First-principles data

r2SCAN predicts that Pd$_4$CuHg$_2$Sn in P4/mmm has a G-modulus of 33 GPa and a Young's modulus of elasticity of 92 GPa.